α-cristobalite SiO2(101) surface with 4.9 single silanol groups per nm², band of the bend of OH bonded to B (mixed with the B-O stretch of OH bonded to B; the 2nd highest in wavenumber of 3 such; one mode per cell) at the reacting site before the step B-O-H* + Hf(NMe2)4 → B-O-Hf(NMe2)3* + HNMe2 (earlier: BCl3 binds at O-H and loses Cl as HCl, then H2O replaces the grafted group's Cl with OH, releasing HCl (twice)), in-plane cell area of 1.6 nm² by r2SCAN+rVV10 (remark: not checked against measurements) -> infrared intensity I_⊥ (per cell, field perpendicular to the surface plane) 13 km/mol
sapphire (Al2O3), defect pair of a chlorine-on-oxygen substitution and a magnesium-on-aluminum substitution, lowest-energy structure taken separately for each charge by DD-r2SCAN (remark: not checked against measurements) -> relaxation volume in charge state 0 14.9 Å³, slope of the defect formation energy versus biaxial strain in the (001) plane (tensile positive) for charge state 0 -414 meV/%, strain derivative of the defect formation energy for uniaxial stress along [100] (tensile strain positive), charge state 0, minimum over defect orientations -160 meV/%, maximum ∂E_form/∂ε over orientations, uniaxial tension along [100] with lateral relaxation, charge state 0 -129 meV/%
m-ZrO2, defect pair of a carbon-on-oxygen substitution and a germanium-on-zirconium substitution, lowest-energy structure taken separately for each charge by r²SCAN (remark: its two charges lie on unlike sites or axes; not checked against measurements) -> (2+/2−) transition level above the valence band 2.53 eV, pressure coefficient of the (+2/-2) transition level relative to the valence band maximum 5 meV/GPa, pressure derivative of the (+2/-2) level depth below the conduction-band minimum -4 meV/GPa
bare m-HfO2(001) surface, surface Hf atom (bonded to 5 O, and to F of the adsorbate; 0.9 Å below the adsorbate-free surface's top heavy atom) beside intact adsorbed WF6, adsorbed at an areal density of 0.95/nm² by r2SCAN ΔSCF on r2SCAN+rVV10 geometries (remark: its lab check passed, but had no case like this; the surface is metastable, as it has a lower form; at best metastable, as a reacted form is lower; a bond of the surface opens; less sure for a transition metal in a compound) -> Hf 4f7/2 chemical shift referenced to the substrate's own Hf 4f7/2 line 0.12 eV, initial-state component of the Hf 4f7/2 binding energy shift with respect to the substrate line -0.05 eV, final-state (screening) contribution to the Hf 4f7/2 binding energy shift from the substrate line 0.17 eV
N2O* → NO* + N* on Ru(0001) with 3.1 nm⁻² of preadsorbed N,N'-dimethylacetamidinate, 1.59 nm² cell, Me-amd: N,N'-dimethylacetamidinate by harmonic transition-state theory on optB88-vdW//rev-vdW-DF2 (remark: the same calculation in rev-vdW-DF2 missed its lab check on clean surfaces' barriers) -> log10 of the rate constant of the forward reaction in s⁻¹ at 200 °C 11.2, log10 of the rate constant of the forward reaction in s⁻¹ at 300 °C 11.5, log10 of the rate constant of the forward reaction in s⁻¹ at 400 °C 11.8, log10 of the reactive sticking coefficient at 300 °C, neglecting site blocking by the layer 0.0
SiH3SiHSiH3 on the Si-terminated (111) facet of TiSi2 (C54 structure) after preadsorption of 10.3 CH3 per nm², in-plane cell area 1.36 nm² by rev-vdW-DF2 (remark: the surface itself rearranges; the layer has a lower arrangement that the search missed; may include a further rebuilding of the surface) -> longest Si-H bond length in the adsorbate 1.52 Å, adsorbate Si–Si bond length 2.35 Å
Ir(111), with a quarter layer of O in fcc hollows (2×2), band of the C-H stretch of CH bonded to two C and Ru (the lower in wavenumber of 2 such; one mode per cell) at the reacting site after the step Ru(EtCp)2 → C14H17Ru* + H* (Ru(EtCp)2 dissociates at a C-H bond of an ethyl's CH3), in-plane cell area of 1.0 nm² by r2SCAN+rVV10 (remark: the product may have lower forms) -> mean length of the bonds involved in the stretch 1.084 Å, Cartesian interatomic force constant along the bond 32.3 eV/Å²
c-Si, defect pair of germanium on a lattice site and interstitial silicon, spin magnetic moments of 0 and 1 μB in charge states +2 and +1, respectively by HISS (remark: one charge is never the lowest (negative U); the carrier changes its orbital on the way; such barriers missed their lab check, and real ones can be far lower) -> E_b (Marcus), electron capture, q = +2 0.03 eV, classical h⁺ capture barrier (CCD curve crossing, q_initial = +1) 0.14 eV, E_b (Marcus), hole capture, q = +1 0.20 eV